{"formula": "monoclinic La2OS2", "sg": "P2_1/c", "xc": "r2SCAN meta-GGA", "mean Bader charge on lanthanum atoms [e]": 2.00, "mean Bader charge on oxygen atoms [e]": -1.36, "mean Bader charge on sulfur atoms [e]": -1.33}
{"formula": "tetragonal NiSrC", "sg": "P4/nmm", "xc": "r2SCAN+rVV10", "mean Bader charge on strontium atoms [e]": 1.07, "mean Bader charge on nickel atoms [e]": 0.39, "mean Bader charge on carbon atoms [e]": -1.33}
{"formula": "orthorhombic GaCuPt14", "sg": "Amm2", "xc": "r2SCAN meta-GGA", "mean Bader charge on platinum atoms [e]": -0.10, "mean Bader charge on copper atoms [e]": 0.42, "mean Bader charge on gallium atoms [e]": 0.96}
{"formula": "orthorhombic RuTaB", "sg": "Pbam", "xc": "r2SCAN meta-GGA", "mean Bader charge on tantalum atoms [e]": 1.49, "mean Bader charge on ruthenium atoms [e]": -0.65, "mean Bader charge on boron atoms [e]": -0.85}
{"formula": "YPd2Bi", "sg": "Fm-3m", "xc": "r2SCAN meta-GGA", "mean Bader charge on yttrium atoms [e]": 1.72, "mean Bader charge on palladium atoms [e]": -0.78, "mean Bader charge on bismuth atoms [e]": -0.15}
{"formula": "tetragonal InCo4Ti5", "sg": "P4/mmm", "xc": "r2SCAN meta-GGA", "mean Bader charge on titanium atoms [e]": 1.23, "mean Bader charge on cobalt atoms [e]": -1.33, "mean Bader charge on indium atoms [e]": -0.81}
{"formula": "orthorhombic CoCrAs2", "sg": "Pmn2_1", "xc": "r2SCAN meta-GGA", "mean Bader charge on chromium atoms [e]": 0.96, "mean Bader charge on cobalt atoms [e]": 0.25, "mean Bader charge on arsenic atoms [e]": -0.61}
{"formula": "orthorhombic Zn4Mg4Ca3", "sg": "Immm", "xc": "r2SCAN meta-GGA", "mean Bader charge on calcium atoms [e]": 1.33, "mean Bader charge on magnesium atoms [e]": 1.20, "mean Bader charge on zinc atoms [e]": -2.20}
{"formula": "cubic Pb3Na", "sg": "Pm-3m", "xc": "r2SCAN meta-GGA", "mean Bader charge on sodium atoms [e]": 0.80, "mean Bader charge on lead atoms [e]": -0.27}
{"formula": "orthorhombic PaMgLiS4", "sg": "Imma", "xc": "r2SCAN meta-GGA", "mean Bader charge on lithium atoms [e]": 0.90, "mean Bader charge on magnesium atoms [e]": 1.71, "mean Bader charge on protactinium atoms [e]": 2.38, "mean Bader charge on sulfur atoms [e]": -1.25}
{"formula": "ScZr9Al2", "sg": "P4/mmm", "xc": "r2SCAN meta-GGA", "mean Bader charge on scandium atoms [e]": 1.18, "mean Bader charge on zirconium atoms [e]": 0.15, "mean Bader charge on aluminum atoms [e]": -1.28}
{"formula": "hexagonal IrRu3Y2", "sg": "P6_3/mmc", "xc": "r2SCAN meta-GGA", "mean Bader charge on yttrium atoms [e]": 1.65, "mean Bader charge on ruthenium atoms [e]": -0.68, "mean Bader charge on iridium atoms [e]": -1.26}
{"formula": "triclinic C14H11IN2S", "sg": "P-1", "xc": "r2SCAN+rVV10", "mean Bader charge on carbon atoms [e]": 0.11, "mean Bader charge on hydrogen atoms [e]": 0.07, "mean Bader charge on nitrogen atoms [e]": -1.30, "mean Bader charge on sulfur atoms [e]": 0.14, "mean Bader charge on iodine atoms [e]": 0.13}
{"formula": "orthorhombic AlPdNb", "sg": "Cmcm", "xc": "r2SCAN meta-GGA", "mean Bader charge on niobium atoms [e]": 0.45, "mean Bader charge on palladium atoms [e]": -1.71, "mean Bader charge on aluminum atoms [e]": 1.26}
{"formula": "monoclinic Sn2La6GeTe3", "sg": "C2/m", "xc": "r2SCAN+rVV10", "mean Bader charge on lanthanum atoms [e]": 1.55, "mean Bader charge on tin atoms [e]": -1.73, "mean Bader charge on germanium atoms [e]": -1.88, "mean Bader charge on tellurium atoms [e]": -1.32}
{"formula": "monoclinic LiIrS2O8", "sg": "C2/m", "xc": "r2SCAN meta-GGA", "mean Bader charge on lithium atoms [e]": 0.93, "mean Bader charge on iridium atoms [e]": 1.63, "mean Bader charge on sulfur atoms [e]": 4.06, "mean Bader charge on oxygen atoms [e]": -1.33}